First-principles data

Within r2SCAN, ScGa2Al3N6 [Cm] is found to have a conduction-band effective mass of 0.46 m_0.

Within rSCAN, As$_{3}$Ga$_{4}$In$_{2}$P$_{3}$ [Cm, monoclinic] is found to have a conduction-band effective mass of 0.08 m_0.

Within GLLB-SC, Br$_{2}$GeI$_{2}$Pb [P2/m, monoclinic] (remark: doubtful) is found to have a conduction-band effective mass of 0.58 m_0.

Within LDA, AlAs$_{5}$Ga$_{5}$Sb [P2, monoclinic] (remark: doubtful: the gap is so narrow that the bands may be inverted) is found to have a conduction-band effective mass of 0.02 m_0.

Within PBE+D3(BJ), a sheet of GeAsSe [Pnna] (2 layers) (remark: doubtful: the k-points may have missed a band edge, or a crossing of bands) is found to have a conduction-band effective mass of 0.83 m_0.

AlGa$_{2}$InO$_{6}$ [R3, rhombohedral] was studied in PBE, where its conduction-band effective mass equals 0.24 m_0.

Within PBE+D3(BJ), In$_{2}$SSe [P-3m1, trigonal] is found to have a conduction-band effective mass of 0.10 m_0.

Within LDA, AlB$_{2}$N$_{4}$Sc [Pm, monoclinic] (remark: doubtful) is found to have a conduction-band effective mass of 0.78 m_0.

Within PBEsol, Cl$_{3}$Cs$_{2}$I$_{3}$Pt [R3m, rhombohedral] is found to have a conduction-band effective mass of 0.79 m_0.

orthorhombic SiP2 [Pbam] was studied in PBE+D3(BJ), where its conduction-band effective mass equals 0.31 m_0.

Bi$_{4}$GeSnTe$_{8}$ [C2/m, monoclinic] was studied in rev-vdW-DF2, where its conduction-band effective mass equals 0.12 m_0.

AsScSe$_{2}$Te [R3m, rhombohedral] was studied in r2SCAN+D3(BJ), where its conduction-band effective mass equals 0.16 m_0.

A 2D sheet of Ga$_{2}$SSe [P6$_{3}$mc, hexagonal] (3 layers thick) was studied in r2SCAN+D3(BJ), where its conduction-band effective mass equals 0.43 m_0.

Within GLLB-SC, 2H-Te$_{2}$W (remark: doubtful) is found to have a conduction-band effective mass of 0.45 m_0.

PbSnCl4 [Pmn21] was studied in revTPSS, where its conduction-band effective mass equals 0.85 m_0.

Ge$_{3}$Ni$_{4}$SiTi$_{4}$ [P-43m, cubic] was studied in PBEsol, where its conduction-band effective mass equals 0.86 m_0.

Within LDA, Hf$_{3}$N$_{8}$Si$_{3}$ [Imm2, orthorhombic] is found to have a conduction-band effective mass of 0.73 m_0.

S$_{5}$SeW$_{3}$ [Cm, monoclinic] was studied in r2SCAN+D3(BJ) (remark: doubtful), where its conduction-band effective mass equals 0.55 m_0.

Within BLYP, Al$_{3}$AsN$_{2}$ [Cmc2$_{1}$, orthorhombic] is found to have a conduction-band effective mass of 0.35 m_0.

Na12Au2CuAgO8 [Amm2] was studied in WC, where its conduction-band effective mass equals 0.94 m_0.

Within r2SCAN+rVV10, a 2D sheet of BN [P-6m2, hexagonal] (3 layers thick) is found to have a conduction-band effective mass of 0.49 m_0.

A sheet of GeCrTe3 was studied in PBE, where its conduction-band effective mass equals 0.64 m_0.

Within PBE, NbO$_{5}$Sb [Cmc2$_{1}$, orthorhombic] is found to have a conduction-band effective mass of 1.59 m_0.

K2TlBi3S6 [C2/m] was studied in PBEsol (remark: doubtful: it relaxed to a cell whose proportions differ from the given one's by over 8%), where its conduction-band effective mass equals 0.25 m_0.